Computed values

- hexagonal Mn2MoWP4 (space group P-6m2, no. 187): DFT (r2SCAN) electrons per atom (filled shells, W 5d) 5.2, band centre from the Fermi level (filled shells, W 5d) -3.62 eV, electrons per atom (filled shells, Mo 4d) 5.4, band centre from the Fermi level (filled shells, Mo 4d) -3.33 eV, electrons per atom (filled shells, Mn 3d) 5.8, band centre from the Fermi level (filled shells, Mn 3d) -2.80 eV
- triclinic Ga2Au6BaGe2 (space group P-1, no. 2): DFT (r2SCAN) electrons per atom (filled shells, Ba 5p) 6.0, band centre from the Fermi level (filled shells, Ba 5p) -14.61 eV, electrons per atom (filled shells, Au 5d) 9.6, band centre from the Fermi level (filled shells, Au 5d) -5.11 eV, electrons per atom (filled shells, Ga 4s) 1.3, band centre from the Fermi level (filled shells, Ga 4s) -7.21 eV
- tetragonal AgMgLaCa (space group P4mm, no. 99): DFT (r2SCAN) mean spins with what they induce (La) 0.23 μB
- Cs4CuGe2O7 (space group P-1): r2SCAN+U magnetic moment 0.00 μB/atom
- HfZrPtCu (space group Amm2): DFT (r2SCAN) permittivity at 633 nm (ε1) -4.4, permittivity at 633 nm (ε2) 19
- monoclinic InPtTi4 (space group C2/m, no. 12): DFT (r2SCAN) resistivity times mean free path along worst axis 32.2 ×10⁻¹⁶ Ω m²
- monoclinic ErPm2Rb3S6 (space group C2/m, no. 12): r2SCAN+rVV10 shifted to the HSE06 gap refractive index at 589 nm (perpendicular to the ab plane) 2.18, refractive index at 589 nm (along b) 2.30, refractive index at 589 nm (along a) 2.30
- hexagonal Ga6HfSc2 (space group P6/mmm, no. 191): DFT (r2SCAN) states at Fermi level with spin-orbit coupling 0.29 per eV per atom
- triclinic Cu8Sr16O23 (space group P-1, no. 2): r2SCAN+U formation energy -2.37 eV/atom
- rhombohedral GaRu3Sc2 (space group R-3m, no. 166): DFT (r2SCAN) absorption of a small sphere in water (400 to 700 nm) 13 μm²/μm³, absorption of a small sphere in water (700 to 1350 nm) 4.0 μm²/μm³
- orthorhombic Ta2ZnO6 (space group Imm2, no. 44): DFT (r2SCAN) nearest neighbours (Ta–O) 1.92 Å, nearest neighbours (Zn–O) 1.96 Å
- LaPt2As2 (space group P4/nmm): DFT (r2SCAN) interband ε2 (0.5 eV) 42, interband ε2 (0.75 eV) 43, interband ε2 (1 eV) 35, interband ε2 (1.25 eV) 21, interband ε2 (1.5 eV) 14, interband ε2 (2 eV) 15
- orthorhombic Zn2Cu6Pd (space group Immm, no. 71): DFT (r2SCAN) plasma frequency 7.15 eV, rms Fermi velocity 9.01 ×10⁵ m/s, resistivity times mean free path 9.09 ×10⁻¹⁶ Ω m², lowest plasma frequency 6.88 eV, highest plasma frequency 7.36 eV, resistivity times mean free path along best axis 8.81 ×10⁻¹⁶ Ω m²
- tetragonal Ga4ZnBa2Ge3 (space group P-4m2, no. 115): DFT (r2SCAN) formation energy -0.41 eV/atom
- Sc4RuIn (space group C2/c): DFT (r2SCAN) mean Bader basin volume (Sc) 15.2 Å³, mean Bader basin volume (Ru) 31.9 Å³, mean Bader basin volume (In) 44.5 Å³
- tetragonal AlCuPt2Y (space group I-4m2, no. 119): DFT (r2SCAN) interband ε2 (3 eV) 11, interband ε2 (5 eV) 6.1